First-principles data

* Cs1 Lu1 O2 [P6_3/mmc]: MACE-MPA-0 (machine-learned potential) shear modulus (Hill average) 49.75 GPa, Young's modulus (Hill average) 125.9 GPa, elastic constant C11 188.9 GPa, elastic constant C12 56.12 GPa, elastic constant C13 37.86 GPa, elastic constant C33 166.5 GPa